First-principles data

Li₂YLuS₄ in I-4m2, No. 119 was studied in SCAN+rVV10, where its formation energy equals -2.16 eV per atom.
LaCo₂GeP in I4mm, No. 107 was studied in r2SCAN+rVV10, where its formation energy equals -0.80 eV per atom.
Within rev-vdW-DF2, Ru2IrSi3 in P4/mmm is found to have a formation energy of -0.47 eV per atom.
Within r2SCAN+rVV10, Be2Zn2Se3Te in R3m is found to have a formation energy of -0.71 eV per atom.
Within HSE06, CaInAsO in P6₃mc, No. 186 is found to have a formation energy of -1.53 eV per atom.
Fe₂Bi₂O₇ in C2/m, No. 12 was studied in rMS-RPBEl (remark: doubtful: it includes the strain energy of another functional's geometry), where its formation energy equals -0.84 eV per atom.
Within r2SCAN, GeAs2Te4 in R-3m (remark: doubtful: it includes the strain energy of another functional's geometry) is found to have a formation energy of 0.01 eV per atom.
Within MS1, Fe6Ni3Si2Ge in Imm2 (remark: doubtful: it includes the strain energy of another functional's geometry) is found to have a formation energy of -0.31 eV per atom.
Within PBEsol, SrPdO₃ in P6₃22, No. 182 is found to have a formation energy of -1.54 eV per atom.
Within PBEsol, Na2MgZrSe4 in P2/m is found to have a formation energy of -1.28 eV per atom.
Within SCAN+rVV10, Ti₂Ru₆B in Fm-3m, No. 225 is found to have a formation energy of -0.36 eV per atom.
Ti₄Al₃ in P6/mmm, No. 191 was studied in TM, where its formation energy equals -0.38 eV per atom.